We ran r²SCAN+SOC on rhombohedral C4MoTa2V (space group R3m, No. 160) and found that its density of states within about 0.2 eV of the Fermi level is 0.400 states/eV per atom. When tetragonal GaNaS4Sn (space group I-4, No. 82) is calculated with r²SCAN+SOC, the hole mass (harmonic mean over directions) is 0.941 m_e. We ran HSE06 on orthorhombic ordered Sn0.5Ge0.25Si0.25O2 (space group Imm2, No. 44) and found that its computed smallest direct gap is 3.569 eV and its hole mass (harmonic mean over directions) is 1.379 m_e. We ran PBEsol on rhombohedral BaNiPt2 (space group R-3m, No. 166) (on the lattice of BaIr2Ni) and found that its resistivity from phonons at 300 K (in the basal plane) is 12.71 μΩ cm, its resistivity from phonons at 300 K (along c) is 184.5 μΩ cm, its electron-phonon coupling constant λ is 0.393 and its electrons' mean free path at 300 K is 6.553 nm. When orthorhombic NiPdSi2 (space group Pmm2, No. 25) is calculated with optB88-vdW, the energy of formation is -0.33 eV per atom. When monoclinic Hf3S4Te2 (space group C2/m, No. 12) (+2% biaxial strain in the (100) plane) is calculated with r²SCAN+D3(BJ), the computed band gap is 0.00 eV. We ran HSE06 on hexagonal CoSiTi (space group P-62m, No. 189) (remark: doubtful: it includes the strain energy of another functional's geometry) and found that its energy of formation is -0.64 eV per atom. We ran HSE06 on tetragonal GeLuZr (space group P4/nmm, No. 129) and found that its density of states within about 0.2 eV of the Fermi level is 0.400 states/eV per atom.